First-principles data

HgZr2I2Br2 [C2/m, no. 12]; PET-OMAD-S (machine-learned potential); incompressibility 14 GPa
ZrTiCu2Si4 [P4mm]; PET-OMAD-S (machine-learned potential); incompressibility 130 GPa
Lu2SnSe [R-3m]; r2SCAN meta-GGA; incompressibility 63 GPa
CuRh2Nb [P4/mmm, no. 123]; HSE06 hybrid DFT; incompressibility 241 GPa
ZnAg2SiTe4 [I-42m, no. 121]; PET-OMat-S (machine-learned potential); incompressibility 40 GPa
SrCaRh2Sn2 [Imma]; DFT (PBEsol); incompressibility 56 GPa
Ta4C3Si [Pmm2, no. 25]; HSE06 hybrid DFT; incompressibility 255 GPa
CuAuBa2 [R3m, no. 160]; DFT (PBEsol); incompressibility 20 GPa
Al2GaY3N6 [P3m1, no. 156]; MACE-MPA-0 (machine-learned potential); incompressibility 121 GPa
Ga5N4P [Imm2]; DFT (PBEsol); incompressibility 154 GPa
Ti2Ba3O6 [I4/mmm, no. 139]; r2SCAN meta-GGA; incompressibility 107 GPa
Ca2PI [R-3m, no. 166]; DFT-LDA; incompressibility 41 GPa
MgMn6Se5Te2 [R3m]; MACE-MPA-0 (machine-learned potential) (remark: not the ground state); incompressibility 41 GPa
Al6Cu2Rh3Pt [I4mm, no. 107]; DFT (PBEsol); incompressibility 179 GPa
SnHgAg2STe3 [Cm, no. 8]; DFT (PBEsol); incompressibility 46 GPa
LiLaSe2 [R-3m]; DFT (PBEsol); incompressibility 41 GPa
ScYNaKTe4 [P2/m, no. 10]; PET-MAD-S 1.6+D3(BJ) (machine-learned potential); incompressibility 33 GPa
Ta2W2Cu [I4/mmm]; PET-OMat-S (machine-learned potential); incompressibility 223 GPa
Al9TiY2 [P-3m1, no. 164]; PET-OMAD-S (machine-learned potential); incompressibility 81 GPa
Sc4O2SbTe [P-6m2, no. 187]; DFT (PBEsol); incompressibility 112 GPa
Sr2TeH2 [I4/mmm, no. 139]; DFT (PBEsol); incompressibility 39 GPa
Ti2In2N [R-3m]; MACE-MPA-0 (machine-learned potential); incompressibility 121 GPa
Ga2In2As2PSb [P2]; DFT (PBEsol); incompressibility 59 GPa
Ag2LaSrSb2 [P-3m1, no. 164]; DFT (PBEsol); incompressibility 57 GPa